Computed values

[ωB97X-D3(BJ)] gas-phase insertion reaction of SiH2 with MoO2F2 giving MoO2(SiH2F)F (remark: a species has a lower, rearranged form): reaction entropy at 298 K and 1 bar = -135.9 J/(mol K), zero-point contribution to the reaction enthalpy = 15.7 kJ/mol
[ωB97M-V//r2SCAN+rVV10 with a CCSD(T) cluster correction] amorphous SiO2 with a surface OH concentration of 4.1 per nm², reaction O-H* + Si2Cl6 → O-Si(SiCl3)Cl2* + HCl (first ligand exchange; SiCl3 = trichlorosilyl), 1.45 nm² cell (remark: not checked against measurements; one patch of a glass that a learned potential made): adsorption energy before reaction (negative if bound) = -0.81 eV, reaction energy (from the separated reactants to the separated products) = -0.68 eV, reaction energy (from the separated reactants to the adsorbed products, before desorption) = -1.00 eV, desorption energy of the gaseous product = 0.32 eV